DFT results

| Formula | Space group | Case | Functional | Result |
|---|---|---|---|---|
| Al2Li3 | R-3m | Cd(Al), +1% equibiaxial strain in (0001) ∥ cubic {111}, replacing 1 in every 14 | GGA-PBE | mean density of states in a window of roughly ±0.4 eV centred on EF 0.211 states/eV per atom |
| tetragonal gamma-lithium aluminium oxide | - | neutral V(Al), periodic cell with 32 atoms | r²SCAN+rVV10 | net spin magnetisation per cell 3 μ_B; largest single-site spin moment (m_max) 0.572 μ_B |
| ScAlN2 | P4/mmm | (110) surface, 10.7 Å film | r²SCAN | mean NN distance 2.079 angstrom; vertical distance between the film's topmost and bottommost nuclei 8.717 angstrom; minimum distance between any two atoms 1.972 angstrom |
| GePt2Si | Pmma | - | SevenNet-l3i5 (machine-learned potential) | formation energy -0.46 eV per atom |
| TiSb2 (titanium diantimonide) | I4/mcm | Zr(Ti), 1 out of 8 | r²SCAN | mean density of states in a window of roughly ±0.4 eV centred on EF 0.364 states/eV per atom |
| PbS2Ta | P63/mmc | neutral Ta(Pb), periodic cell with 32 atoms | GGA-PBE | mean density of states in a window of roughly ±0.4 eV centred on EF 0.444 states/eV per atom |
| (11-20)-oriented CIn2S surface | R3m | 3.8 Å thin film | DFT-LDA | conduction band minimum below the vacuum level 4.24 eV |
| Sb2SnTe4 | - | two-dimensional (2D) nanosheet | HSE | ionization potential (IP) 4.96 eV |
| CoPtSi2 | Pmn21 | - | GGA-PBEsol | mean density of states in a window of roughly ±0.4 eV centred on EF 0.254 states/eV per atom |
| CHfNZr | R3m | neutral V(C), 28-atom supercell, elemental reference states | GGA-PBEsol | formation enthalpy 1.72 eV |
| Cd2Zn4Se3Te3 | P3m1 | Al substituting for Cd (site 2 of 2), 16.7% Al | r²SCAN | unit-cell edge length a 4.272 angstrom; c lattice constant 21.00 angstrom; mean distance between the dopant and its 4 nearest neighbours 2.434 angstrom; relative variation of the volume per atom -0.149 % |
| (100)-oriented NiPtSi2 surface | Pmn21 | 7.0 Å thin film | DFT-LDA | surface energy per unit area 1.96 J m⁻² |